First-principles data

r²SCAN+D3(BJ)-ATM gives KNaLiAlH<sub>6</sub> in F-43m, No. 216 a V/N of 11 Å³ per atom.
optB88-vdW predicts that BaMgAl3 in I-4m2 (+1% uniaxial strain along [100]) has a near-Fermi-level density of states (DOS, window half-width ≈ 0.2 eV) of 0.367 states/eV per atom, an E<sub>strained</sub> − E<sub>unstrained</sub> of 0.549 meV per atom and a uniaxial normal stress (compression negative) of 0.681 GPa.
optB88-vdW predicts that Si5C3Sn2 in Imm2 has a near-Fermi-level density of states (DOS, window half-width ≈ 0.4 eV) of 0.251 states/eV per atom.
r²SCAN+D3(BJ) predicts that GaSF in R3m, No. 160 has a calculated band-gap energy of 3.9 eV.
DFT (r2SCAN) predicts that La<sub>4</sub>Sc<sub>2</sub>O<sub>9</sub> in P-3m1, No. 164 has an E<sub>f</sub> of -3.6 eV per atom.
optPBE-vdW gives MgCuInTe<sub>3</sub> in Cm, No. 8 (remark: doubtful) a m<sub>h</sub>* (harmonic average over directions) of 0.211 mₑ.
hybrid DFT (HSE06) gives Mg2Y3Lu in P4/mmm a near-Fermi-level density of states (DOS, window half-width ≈ 0.2 eV) of 0.890 states/eV per atom.
PET-MAD-S 1.6 (machine-learned potential) predicts that CsK<sub>3</sub>Te<sub>2</sub> in P-4m2, No. 115 (remark: without LO-TO splitting) has a highest phonon wavenumber at q = 0 (without LO–TO splitting) of 132 cm-1.
DFT (r2SCAN) predicts that YLu<sub>3</sub>Ni<sub>4</sub>Sb<sub>4</sub> in P-43m, No. 215 has an E<sub>f</sub> of -1.0 eV per atom.
hybrid DFT (HSE06) predicts that SrAsH in P2<sub>1</sub>/m, No. 11 (ε<sub>biax</sub> = -0.8% in the (010) plane) has a d<sub>max</sub> from Sr to its first coordination shell of 2.753 Å and an out-of-plane strain normal to (010) of 0.538 %.
PET-OMat-S (machine-learned potential) predicts that Cr<sub>2</sub>RuIr<sub>5</sub> in I4/mmm, No. 139 (remark: doubtful: the cell and its end members may not have kept one structure) has an E<sub>mix</sub> (ref. CrIr<sub>3</sub> and CrRu<sub>3</sub>, both Pm-3m) of -15.07 meV per atom.
PET-OMAD-S (machine-learned potential) gives Hf<sub>2</sub>RhZn in Fm-3m, No. 225 (remark: without LO-TO splitting) a highest phonon wavenumber at q = 0 (without LO–TO splitting) of 166 cm-1.